Simulation summary

According to DFT-PBEsol, LuScIn4S8 in C2/m has a frequency of the lowest Γ-point optical mode (negative values denote imaginary frequencies) of 45.41 1/cm. At the DFT-PBEsol level, VRh3 in Pm-3m (+1.5% uniaxial strain along [111], other dimensions held) shows a frequency of the lowest Γ-point optical mode (negative values denote imaginary frequencies) of 102.8 1/cm. At the rVV10 level, Tl2Ga2Se3Te in R3m (+2.4% biaxial strain in the (0001) plane) shows a frequency of the lowest Γ-point optical mode (negative values denote imaginary frequencies) of 17.51 1/cm. According to r²SCAN+D3(BJ), Mo2PtS8W in P-6m2, no. 187 has a frequency of the lowest Γ-point optical mode (negative values denote imaginary frequencies) of 16.71 1/cm. At the DFT-PBEsol level, GaIn5P6 in P-4m2, no. 115 shows a frequency of the lowest Γ-point optical mode (negative values denote imaginary frequencies) of 47.91 1/cm. At the DFT-PBEsol level, CSiTi2 in R3m, no. 160 shows a frequency of the lowest Γ-point optical mode (negative values denote imaginary frequencies) of 191.9 1/cm. At the DFT-PBEsol level, I6K2NaY in R3, no. 146 shows a frequency of the lowest Γ-point optical mode (negative values denote imaginary frequencies) of 27.19 1/cm, an average ε_∞ of 3.544, a direction-averaged n(0) of 1.883 and a birefringence Δn (n_e − n_o) of 0.013. At the r²SCAN+rVV10 level, MoSTe in C2/m, no. 12 shows a frequency of the lowest Γ-point optical mode (negative values denote imaginary frequencies) of -227.3 1/cm.